Computed values

At the r2SCAN ΔSCF on HSE06 geometries level, an N atom (bonded to 1 H at 1.02 Å and 2 Si at 1.71 to 1.75 Å; 3.2 Å from the defect's centre; 2.2 Å into the amorphous Si3N4 from the interface at the N face (000-1) of GaN) at an N vacancy (charge +3; 5.3 Å into the amorphous Si3N4 from the interface at the N face (000-1) of GaN) in a stack of polar-oriented GaN with Si3N4 overlayers (remark: atoms' shifts narrowly missed their lab check; one small model of the interface; includes a wider rearrangement of the stack) shows a N 1s CLS vs. the same atom with the defect absent of 0.54 eV.
According to PBEsol ΔSCF on r2SCAN+rVV10 geometries, an N atom (in C6H18N3Si; bonded to 2 C and Si; one of 3 alike) of the adsorbed product of the step N-H* + SiH(NMe2)3 → N-Si(NMe2)3* + H2 on β-Si3N4 (0001) facet functionalized with NH2 at 6.0/nm² and NH at 6.0/nm² (adsorbate coverage of 0.67 per nm²) (remark: not checked against measurements; the product may have lower forms) has a N 1s core-electron binding energy shift (ΔCEBE) from N attached to 2 C and one Si in gaseous (Me2N)3SiH of -1.24 eV.